Calculations on the aqueous cleavage of the Zr-O bond of Zr(OH)3-OZr(OH)3 (a cluster model of ZrO2) by H3PO4 (no further explicit waters, etchant at 1 mol/L, a path on which the metal first binds the new group) with PBE0-D3(BJ)/SMD//B3LYP-D4 (remark: this method missed its lab check; includes the metal's uptake of water; the metal may hold too few waters; forms with a further bridge, which can be much lower, were left out) yield a ΔG(INT4) vs. separated reactants, bond intact and a new non-water ligand on the metal, 25 °C of -69.8 kJ mol⁻¹, a Gibbs energy change from the separated reactants to the fifth transition state (Zr–O bond rupture) at 25 °C of -36.1 kJ mol⁻¹ and a Gibbs free energy change from the separated reactants to the product complex at 25 °C of -45.0 kJ mol⁻¹.